Crystal	Theory	Result
a Σ17(223) grain boundary in Cu with S for its roomy atom	r²SCAN (our DFT code, on a learned potential's structure)	resistance-area product 0.52 fΩ m²
arsenic impurity occupying silicon site 3 in plane 4, surrounded by 4 Si, at an amorphous Ti0.50Si0.50 contact on silicon (sample 7)	r2SCAN	change in volume relative to the undoped structure 2.26 Å³; energy change remaining after removal of the dopant 0.0012 eV; magnitude of the irreversible volume change left after dopant removal 0.011 Å³
O/Pd(111) at +5% strain	r²SCAN (VASP)	energy of adsorption of oxygen at 1/4 ML surface coverage -1.79 eV
oxidative addition of the H3Si–SiH3 bond to Al(SH)	CCSD(T) (PySCF, basis: cc-pV(T+d)Z)	ΔE‡_ins 117.78 kJ/mol
As hopping along Si²⁺-O-Si⁴⁺ at a Si(001)/SiO2 interface, model B (across 21: Si-O-Si 150°) at -1.2% strain	HSE06	formation energy E_f relative to the atom in bulk crystalline Si 3.82 eV; ΔE of the hop 0.340 eV; migration barrier 0.46 eV
amorphous Ti0.62(Si,Ge)0.38 contact on Si0.5Ge0.5 (sample 3) with Al in place of the plane-1 Si atom at site 1 (adjacent to 3 Ti, 2 Ge and 1 Si)	HSE06 with spin–orbit coupling	segregation energy with respect to a bulk site -0.95 eV; electron injection barrier shift -0.05 eV
O_ads on Ag(111) covered with one monolayer of Al (strain = +3%)	RPA (VASP)	energy of adsorption of additional oxygen from 1/2 up to 1 monolayer coverage -6.02 eV
phosphorus dopant replacing silicon at film site 2, next to 2 Ti and 4 Si atoms, in sample 8 of an amorphous Ti0.50Si0.50 contact to silicon	r²SCAN (our DFT code, on VASP's structure, k points: 4)	segregation energy with respect to a bulk site -0.66 eV; electron injection barrier shift 0.07 eV
B in a void of the film (site 2, with 3 Ti, 2 Ge and 4 Si as neighbours) at a contact of amorphous Ti0.50(Si,Ge)0.50 on Si0.5Ge0.5, sample 16	r²SCAN (VASP, unrelaxed, k points: 2)	segregation energy with respect to a bulk site -0.23 eV; electron injection barrier shift -0.214 eV
F hopping along Si³⁺-O-Si⁴⁺ at a Si(110)/SiO2 interface, model C (across 5: Si-O-Si 132°) with charge -1	PET-MAD (a learned potential)	migration barrier 1.59 eV
Si diffusion via the O–Si⁴⁺–O path around site 22 of a rough SiO2/Si(001) interface (∠Si–O–Si = 145°, 130°)	r²SCAN (VASP, on a learned potential's structure, mesh: 2)	formation energy E_f relative to the atom in bulk crystalline Si 4.76 eV
Σ = 5 (310) CSL boundary in Mo containing one tight-site vacancy per 2-fold cell	r²SCAN (our DFT code, on a learned potential's structure, mesh ang: 32)	segregation energy per defect -1.40 eV; grain boundary energy 2.725 J/m^2
Cu Σ9(114) GB (form II)	r²SCAN (our DFT code, on a learned potential's structure, coarse mesh)	grain boundary energy 0.779 J/m^2
a (11-22) grain boundary in Ru with C in hole 1 and O in hole 3	r²SCAN (VASP, on a learned potential's structure, cutoff ev: 450, mesh ang: 32, semicore: True)	segregation energy per defect -0.78 eV; grain boundary energy -0.27 J/m^2
oxygen on a monolayer of Ru on Pt(111), after 30 L of O2 at 200 K	kinetic Monte Carlo on the mean of r²SCAN and BEEF-vdW	θ_O 0.89 ML
sample 6 of silicon contacted by amorphous Ti0.50Si0.50 with the Si atom at site 1 of plane 1 (adjacent to 2 Ti and 4 Si) replaced by Ga	r2SCAN	change in volume relative to the undoped structure 1.05 Å³; energy change remaining after removal of the dopant 0.00019 eV; magnitude of the irreversible volume change left after dopant removal 0.18 Å³
sample 3 of the a-Ti0.62(Si,Ge)0.38/Si0.5Ge0.5 contact stack with As-for-Si substitution at film site 1 (next to 4 Ti and 3 Ge)	a tunnelling model on HSE06 with spin–orbit coupling	log10 of the specific contact resistivity in Ω·cm² -8.76
substitutional P on Ge site 3 of plane 2, with 2 Ge and 2 Si nearest neighbors, in sample 9 of an amorphous Ti0.50(Si,Ge)0.50 contact to Si0.5Ge0.5	a tunnelling model on HSE06 with spin–orbit coupling	log10 of the specific contact resistivity in Ω·cm² -9.13
O-doped Cu Σ27(115) grain boundary (open substitutional site, 3× cell)	r²SCAN (our DFT code, on a learned potential's structure, mesh ang: 32)	segregation energy per defect -0.0700 eV
oxidative addition of the H3C–SiH3 bond to AlI	CCSD(T) (PySCF, basis: cc-pV(T+d)Z)	ΔE of reaction -65.65 kJ/mol
a Σ11(332) grain boundary in Mo with S in hole 1	r²SCAN (CP2K, on a learned potential's structure, mesh ang: 28, transmission mesh ang: 130)	resistance-area product 1.228 fΩ m²
(10-12) ruthenium grain boundary containing a substitutional oxygen impurity at its spacious site	r²SCAN (CP2K, on a learned potential's structure, mesh ang: 28, transmission mesh ang: 130)	resistance-area product 0.622 fΩ m²